Simulation summary

At the r2SCAN meta-GGA level, zinc molybdate (ZnMoO<sub>4</sub>) (P2<sub>1</sub>/c) ((001) plane strained biaxially by -1.5%, remaining dimensions unchanged) shows an energy relative to the unstrained cell of 0.662 meV/atom and a mean in-plane stress, positive in tension of -0.223 GPa.

According to TM, Al<sub>4</sub>AuRu<sub>3</sub> (Pmmm) has a density of states within about 0.2 eV of the Fermi level of 0.215 states/eV per atom.

At the r2SCAN+D4 level, HK<sub>3</sub>O<sub>4</sub>Se (P-43m) shows an energy of formation of -1.28 eV per atom.

According to r2SCAN+SOC, CaLaPdZn<sub>2</sub> (Imm2) has a density of states within about 0.2 eV of the Fermi level of 0.646 states/eV per atom.

According to HSE06 hybrid DFT, AlN<sub>3</sub>Sc<sub>2</sub> (P-3m1) (+2.4% equibiaxial strain in (0001)) has a calculated smallest direct gap of 2.994 eV.

At the PET-OMat-S (machine-learned potential) level, Al<sub>3</sub>Ru<sub>2</sub> (I4/mmm) (+2% [100] uniaxial strain) (remark: without LO-TO splitting) shows a top optical phonon of 389 cm⁻¹.

At the PET-OMAD-S (machine-learned potential) level, HgI<sub>3</sub>SbZn<sub>2</sub> (Pm) shows a lowest optical phonon at the zone centre (negative if imaginary) of 21.89 cm⁻¹.

According to vdW-DF3-opt1, AuLaPdPt (Pmmm) has an energy of formation of -0.76 eV per atom.

According to HSE06 hybrid DFT, CHfSbTi (P-6m2) (in the HfZrCSb lattice) has a calculated band gap of 0.00 eV.

According to rVV10, SeTeV (P2/m) has a net moment of 0.27 μB per atom.

According to r2SCAN meta-GGA, alpha-PbO2-type titanium dioxide (applied [001]–[100] shear of +3.6%) has an energy relative to the unstrained cell of 5.433 meV/atom and a shear stress of 4.723 GPa.

According to r2SCAN meta-GGA, Cd<sub>2</sub>S<sub>3</sub>TeZn<sub>2</sub> (P3m1) has a volume of 24.5 Å³ per atom.

According to r2SCAN meta-GGA, BrCl<sub>4</sub>Cs<sub>2</sub>ITe (I4mm) has a mean electronic relative permittivity of 3.503, a long-wavelength refractive index (mean over directions) of 1.872 and a birefringence (extraordinary less ordinary index) of 0.167.

At the r2SCAN meta-GGA level, ScAuS2 (R3m) (remark: without LO-TO splitting) shows a top optical phonon of 394 cm⁻¹.

According to HSE06 hybrid DFT, Ag<sub>2</sub>As<sub>2</sub>BaSr (P-3m1) has a calculated smallest direct gap of 0.518 eV.

At the HSE06 hybrid DFT level, AlBeGaSe<sub>4</sub> (I-4) (+0.8% equibiaxial strain in (001)) shows a calculated smallest direct gap of 2.716 eV, an energy relative to the unstrained cell of 0.710 meV/atom and a mean in-plane stress, positive in tension of 0.625 GPa.

At the SCAN level, AgCuInSc (F-43m) shows an energy of formation of -0.37 eV per atom.

At the HISS level, In2GeTe (I-42d) shows a mean electron mass of 0.04 electron masses.

According to PET-MAD-S 1.6 (machine-learned potential), CaSrZn (P4/nmm) (remark: without LO-TO splitting) has a top optical phonon of 210 cm⁻¹.

According to GGA-PBEsol, HgHfCl6 (R-3) has a bulk modulus of 22 GPa.

According to r2SCAN meta-GGA, Co<sub>5</sub>NiPt<sub>3</sub> (P31m) has an energy of formation of -0.02 eV per atom.

At the GGA-PBEsol level, Ni<sub>3</sub>Y<sub>2</sub>Zn (R-3m) shows a lowest optical phonon at the zone centre (negative if imaginary) of 68.10 cm⁻¹.

At the r2SCAN meta-GGA level, CuGa<sub>2</sub>Mo<sub>2</sub>Ni<sub>2</sub>Ru (C222) shows a bulk modulus of 216 GPa.

According to DSH, BaPb<sub>3</sub>S<sub>4</sub> (Cmmm) (uniaxially strained by +1.6% along [010], zero transverse strain) has a calculated band gap of 1.52 eV.